DFT results

BiAtCl4 [C2/c]; r²SCAN+rVV10; mean Bi Bader volume: 20.4 Å³; mean At Bader volume: 48.5 Å³; mean Cl Bader volume: 32.8 Å³
BaCr2PaO8 [P-1]; r²SCAN+U; calculated energy gap: 0.61 eV
PtSnF6 [C2/m]; HSE; calculated E_g^dir: 3.50 eV; bandgap calculated with spin–orbit coupling (SOC): 3.30 eV; calculated smallest direct gap including spin–orbit coupling (SOC): 3.32 eV
Cu4PbP10 [R3m]; HSE; calculated E_g^dir: 1.61 eV; bandgap calculated with spin–orbit coupling (SOC): 0.99 eV; calculated smallest direct gap including spin–orbit coupling (SOC): 1.57 eV
C24H32N6O2S4 [P-1]; r²SCAN+rVV10; electron effective mass: 4.70 m_e
TiRhPtZn [I-4m2]; r²SCAN; imaginary part of the interband dielectric function at 3 eV: 24; imaginary part of the interband dielectric function at 5 eV: 7.9
EuHfRh2 [P4/mmm]; r²SCAN; energy width ΔE of the hyperbolic window: 0.00 eV; mean imaginary part of the interband dielectric function from 800 to 2500 nm: 43
LaOF [Pnma]; r²SCAN+SOC; VB spin splitting: 0.00 meV; linear-in-k valence-band spin-splitting parameter: 0.00 eV Å; conduction-electron spin splitting: 0.00 meV; conduction-band spin-splitting coefficient α: 0.00 eV Å
Chevrel-phase CuMo3S4 [P-1]; r²SCAN (remark: metallic, and in good metals electrons carry most of the heat); B/G ratio: 2.26; longitudinal acoustic velocity: 5.00 km s⁻¹; transverse elastic wave velocity v_t: 2.64 km s⁻¹; Debye-averaged speed of sound: 2.95 km s⁻¹; Θ_D: 341 K; glass limit of κ_lat: 0.86 W/(m·K)
SrNiIO6 [C2]; r²SCAN shifted to the HSE06 gap; refractive index extrapolated to infinite wavelength: 1.99; high-frequency dielectric constant: 3.95; index of refraction n for 589 nm light: 2.11; Δn(λ → ∞): 0.259; Δn(589 nm): 0.345; photon energy at which the direct absorption coefficient reaches 1 μm⁻¹: 2.49 eV
RbTl2ZrI8 [P-1]; r²SCAN+rVV10; Bader partial charge averaged over Rb sites: 0.87 e; Bader partial charge averaged over Tl sites: 0.63 e; Bader partial charge averaged over Zr sites: 2.03 e; Bader partial charge averaged over I sites: -0.52 e
Sc2Cu2Si3 [Cmcm]; r²SCAN; mean imaginary part of the interband dielectric function from 800 to 2500 nm: 27